{"formula": "SiH on the (0001) surface of ruthenium precovered with 11.8 oxygen atoms per nm²", "case": "1.02 nm² surface supercell", "xc": "r²SCAN+rVV10//rev-vdW-DF2", "remark": "the same calculation in rev-vdW-DF2 missed its lab check on clean surfaces", "ΔE_form (ref. SiH4(g) and H2(g)) [eV]": -0.76, "E_ads − E_ads(clean surface), positive if weaker [eV]": 1.02}
{"formula": "substitutional F at the O site in amorphous InGaZnO4", "case": "site: O, original coordination: 2 Ga (1.89, 1.89 Å) + 1 In (2.20 Å), Fermi level: CBM, reference states: ½F2 and ½O2", "xc": "HSE06 (relaxed in HSE06)", "remark": "a learned potential made the glass; not checked against measurements; one site in one model", "formation energy of the defect in the +1 charge state [eV]": -0.79, "formation energy of the defect in the -1 charge state [eV]": 0.51}
{"formula": "cyclo[CH(O)CHCHCHCHCH] adsorbed on Rh(211)", "xc": "r²SCAN+rVV10//rev-vdW-DF2", "remark": "the same calculation in rev-vdW-DF2 missed its lab check; the slab's lower magnetic state isn't used", "ΔE_form with H2O, CH4 and H2 gases as the energy reference [eV]": 5.62}
{"formula": "NH2NH adsorbed on Mo(321)", "xc": "RPBE//rev-vdW-DF2", "remark": "the same calculation in rev-vdW-DF2 missed its lab check", "ΔE_form (ref. NH3(g) and H2(g)) [eV]": 0.53}
{"formula": "SiH2SiH2 adsorbed on Si-terminated ZrSi2(021) (axes c < a < b)", "xc": "RPBE//rev-vdW-DF2", "remark": "the same calculation in rev-vdW-DF2 missed its lab check", "ΔE_form (ref. SiH4(g) and H2(g)) [eV]": -1.15}
{"formula": "CH2CH2CH2C_ads on iridium (111)", "xc": "rev-vdW-DF2", "remark": "this method missed its lab check", "ΔE_form (ref. CH4(g) and H2(g)) [eV]": 2.20}
{"formula": "Cl_i in a-In-Ga-Zn-O (In:Ga:Zn = 1:3:2)", "case": "site optimized at q = -1 to chloride, Cl bound to Ga, Zn and Zn neighbors at 2.39, 2.49 and 2.64 Å respectively, εF at the CBM, Cl chemical potential from ½Cl2", "xc": "r2SCAN", "remark": "a learned potential made the glass; not checked against measurements; one site in one model", "formation energy of the defect in the -1 charge state [eV]": -1.18}
{"formula": "intact O2 molecule in the interstitial space of amorphous In–Ga–Zn oxide (In/Ga/Zn = 1/1/4)", "case": "at a site beside a void where it rests at charge 0 as a triplet O2 molecule, with O bonded to Zn at 2.41 Å, and O bonded to Zn at 2.22 Å, Fermi level at the conduction band minimum, against O2 gas", "xc": "DD-PBE0", "remark": "a learned potential made the glass; not checked against measurements, and a related check on crystals missed; without dispersion; one site in one model", "formation energy of the defect in the 0 charge state [eV]": 0.80, "formation energy of the defect in the -1 charge state [eV]": -0.56, "formation energy of the defect in the -2 charge state [eV]": -0.87}
{"formula": "adsorbed TiF2 on the Si termination of C49-TiSi2(021) (indexed with a < c < b)", "xc": "RPBE//rev-vdW-DF2", "remark": "the same calculation in rev-vdW-DF2 missed its lab check; the surface itself rearranges", "E_form (ref. Ti(s), HF(g), H2(g)) [eV]": -3.47}
{"formula": "Al(N(CH3)2)3F/RhAl(110) (Al/Rh termination)", "xc": "optB88-vdW//rev-vdW-DF2", "remark": "the same calculation in rev-vdW-DF2 missed its lab check", "formation energy with Al(s), CH4(g), NH3(g), HF(g) and H2(g) as reference species [eV]": 0.47}
{"formula": "CH3C(CH2)CH2 on tetragonal MoSi2(112) with Si termination", "xc": "r²SCAN+rVV10//rev-vdW-DF2", "remark": "the same calculation in rev-vdW-DF2 missed its lab check", "ΔE_form (ref. CH4(g) and H2(g)) [eV]": 2.75}